Computed values

| crystal | case | method | remark | result |
|---|---|---|---|---|
| a free-standing (112) film of 16 cation layers cut from tetragonal (P42/nmc) Hf0.5Zr0.5O2 | indexed on a 3.6 × 3.6 × 5.2 Å cell, Hf and Zr in alternate planes, bare | one-shot HSE06 on r2SCAN+rVV10 orbitals and geometries | not checked against measurements; it may have no barrier to the lower form; only metastable | E_surf (mean of both faces) 1.52 J m-2; energy with respect to the bulk monoclinic (P21/c) phase 343.6 meV per cation |
| substrate-free HfO2 film 6 cation layers thick, cut parallel to the (100) plane of the monoclinic P21/c crystal | with 2 HCl taken up on each face per 27 Å² cell | PBEsol on r2SCAN+rVV10 geometries | not checked against measurements | E_surf (mean of both faces, relative to the crystal and free HCl at 0 K) -0.16 J m-2; relative energy (references: bulk monoclinic P21/c and free HCl, 0 K) -46.3 meV per cation; energy of adsorption on the initially bare film, per HCl (negative when energetically favoured) -1.680 eV |
| substrate-free ZrO2 film 5 cation layers thick, cut parallel to the (111) plane of the monoclinic P21/c crystal | with 1 HCl taken up on each face per 49 Å² cell | PBEsol on r2SCAN+rVV10 geometries | not checked against measurements | E_surf (mean of both faces, relative to the crystal and free HCl at 0 K) 0.71 J m-2; relative energy (references: bulk monoclinic P21/c and free HCl, 0 K) 218.2 meV per cation; energy of adsorption on the initially bare film, per HCl (negative when energetically favoured) -1.774 eV |